Computed values

Formula; Space group; Case; Functional; Remark; Result
BeTlSbCl₆; P3, no. 143; two-dimensional crystal, layer number N = 1; rVV10; doubtful; ionization energy 4.83 eV
Ti; P6/mmm; Mn substituting for Ti (11-fold site), 1 in 36; DFT-HSE06; -; density of states within about 0.4 eV of the Fermi level 0.620 states/eV per atom